MnAgF3 in #167
functional: DFT (r2SCAN)
enthalpy of formation: -2.20 eV/atom

barium disilicate in #62
functional: DFT (r2SCAN)
enthalpy of formation: -3.17 eV/atom
experimental value: formation enthalpy = -609 kcal/mol (298 K)

MnDyC2 in #38
functional: DFT (r2SCAN)
enthalpy of formation: -0.38 eV/atom

Cu3Li2S3 in #187
functional: DFT (r2SCAN)
enthalpy of formation: -0.57 eV/atom

rock-salt EuTe in Fm-3m
functional: r²SCAN+D3
enthalpy of formation: -1.98 eV/atom
experimental value: formation enthalpy = -389.9 kJ/mol

RhRbOF4 in #12
functional: r²SCAN+rVV10
enthalpy of formation: -1.93 eV/atom

BeTa3N in #63
functional: DFT (r2SCAN)
enthalpy of formation: -0.77 eV/atom

BiSbF6 in #8
functional: PBE0
enthalpy of formation: -2.39 eV/atom

V2LiKO6 in #82
functional: DFT (r2SCAN)
enthalpy of formation: -2.51 eV/atom

CsNiAuF6 in I-4m2
functional: r²SCAN+U
enthalpy of formation: -1.92 eV/atom

AlNi2SrO6 in #2
functional: DFT (r2SCAN)
enthalpy of formation: -2.07 eV/atom

LuCCl in #12
functional: r²SCAN+rVV10
enthalpy of formation: -1.48 eV/atom

VMnI6 in #43
functional: r²SCAN+rVV10
enthalpy of formation: -0.63 eV/atom

TaOsNiTe2 in #4
functional: r²SCAN+rVV10
enthalpy of formation: -0.28 eV/atom

FeCaAs in #62
functional: DFT (r2SCAN)
enthalpy of formation: -0.66 eV/atom

Ir3MgB2 in #191
functional: DFT (r2SCAN)
enthalpy of formation: -0.34 eV/atom